CH3 adsorbed on Al/Ni-terminated NiAl(110) precovered with 2.4 (Cp) per nm², 1.64 nm² cell
functional: optB88-vdW//rev-vdW-DF2
remark: the same calculation in rev-vdW-DF2 missed its lab check on clean surfaces; the search may have missed a lower arrangement of the layer; the clean surface's cell may differ in width
adsorption energy relative to that on the clean surface (positive = destabilized): 0.05 eV

CH3OH adsorbed on Mo(110) precovered with 1.7 PhEt per nm², 1.75 nm² cell, PhEt: ethylbenzene
functional: r2SCAN+rVV10//rev-vdW-DF2
remark: the same calculation in rev-vdW-DF2 missed its lab check on clean surfaces; the search may have missed a lower arrangement of the layer; the clean surface's cell may differ in width
adsorption energy relative to that on the clean surface (positive = destabilized): 0.26 eV

HCHO adsorbed on the (0001) face of ruthenium with an existing adlayer of 1.9 EtCp/nm², slab cell with a surface area of 1.59 nm²
functional: rev-vdW-DF2
remark: this method missed its lab check on clean surfaces; the clean surface's cell may differ in width
adsorption energy relative to that on the clean surface (positive = destabilized): 0.08 eV

Cu(hfac)2 adsorbed on Al-terminated θ-CuAl2(001) precovered with 15.9 Al per nm², 1.83 nm² cell, hfac: hexafluoroacetylacetonate
functional: RPBE//rev-vdW-DF2
remark: the same calculation in rev-vdW-DF2 missed its lab check on clean surfaces; it may split as it lands; it binds differently on the clean surface
adsorption energy relative to that on the clean surface (positive = destabilized): 0.94 eV

Co(tmeda)Cl adsorbed on Co/Si-terminated CoSi(100) precovered with 16.6 Si per nm², 1.56 nm² cell, tmeda: tetramethylethylenediamine
functional: optB88-vdW//rev-vdW-DF2
remark: the same calculation in rev-vdW-DF2 missed its lab check on clean surfaces; an adsorbed state may be short-lived; it binds differently on the clean surface
adsorption energy relative to that on the clean surface (positive = destabilized): 0.00 eV

CH2C(CH2)N on Ni/Si-terminated NiSi(111) with 13.0 preadsorbed Si atoms per nm², slab cell with a surface area of 1.16 nm²
functional: optB88-vdW//rev-vdW-DF2
remark: the same calculation in rev-vdW-DF2 missed its lab check on clean surfaces; the surface itself rearranges
adsorption energy relative to that on the clean surface (positive = destabilized): 0.24 eV

RuO4 on RuAl(100) with Al termination and an Ru precoverage of 22.3 per nm², slab cell with a surface area of 1.07 nm²
functional: r2SCAN+rVV10//rev-vdW-DF2
remark: the same calculation in rev-vdW-DF2 missed its lab check on clean surfaces; the program warned about an electronic state; it may split as it lands; the surface itself rearranges; the layer is metastable
adsorption energy relative to that on the clean surface (positive = destabilized): -0.77 eV

O2 adsorbed on the (111) face of iridium with an existing adlayer of 1.9 EtCp/nm², slab cell with a surface area of 1.61 nm²
functional: optB88-vdW//rev-vdW-DF2
remark: the same calculation in rev-vdW-DF2 missed its lab check on clean surfaces; the clean surface's cell may differ in width
adsorption energy relative to that on the clean surface (positive = destabilized): -0.12 eV

CH3 adsorbed on Si-terminated IrSi(011) (axes b < a < c) precovered with 3.2 (Cp) per nm², slab cell with a surface area of 1.57 nm²
functional: optB88-vdW//rev-vdW-DF2
remark: the same calculation in rev-vdW-DF2 missed its lab check on clean surfaces; the clean surface's cell may differ in width
adsorption energy relative to that on the clean surface (positive = destabilized): 0.35 eV

Ta((CH3)3CN)(N(CH3)2)3 adsorbed on Al-terminated Al3Ta(110) precovered with 15.1 H per nm², slab cell with a surface area of 1.86 nm²
functional: rev-vdW-DF2
remark: this method missed its lab check on clean surfaces; it binds differently on the clean surface
adsorption energy relative to that on the clean surface (positive = destabilized): 1.49 eV

Rh(CH3C(O)CHC(CH2)O)(C2H4)2 adsorbed on Rh(111) precovered with 23.5 B per nm², 1.57 nm² cell
functional: r2SCAN+rVV10//rev-vdW-DF2
remark: the same calculation in rev-vdW-DF2 missed its lab check on clean surfaces; the surface itself rearranges; the layer rearranges into a lower form than its reference; the search may have missed a lower arrangement of the layer; the slab's lower magnetic state isn't used; it binds differently on the clean surface
adsorption energy relative to that on the clean surface (positive = destabilized): -0.83 eV

SiF adsorbed on Si-terminated C54-TiSi2(111) precovered with 8.8 Si per nm², 1.36 nm² cell
functional: rev-vdW-DF2
remark: this method missed its lab check on clean surfaces; an adsorbed state may be short-lived
adsorption energy relative to that on the clean surface (positive = destabilized): 0.29 eV

cyclo[C(CHCH3)CHCHCHCH] adsorbed on Si-terminated CoSi2(111) precovered with 16.1 Si per nm², slab cell with a surface area of 1.49 nm²
functional: optB88-vdW//rev-vdW-DF2
remark: the same calculation in rev-vdW-DF2 missed its lab check on clean surfaces; the clean surface's cell may differ in width
adsorption energy relative to that on the clean surface (positive = destabilized): -0.47 eV

Ir(EtCp)(cod) adsorbed on Al/Ir-terminated IrAl(110) precovered with 4.5 Al per nm², 1.79 nm² cell, cod: 1,5-cyclooctadiene
functional: rev-vdW-DF2
remark: this method missed its lab check on clean surfaces; it binds differently on the clean surface
adsorption energy relative to that on the clean surface (positive = destabilized): -1.83 eV